Simulation summary

monoclinic Ca1 Lu4 Na1 O8 Tl1 (P2/c) by HSE06 -> theoretical least direct gap 4.56 eV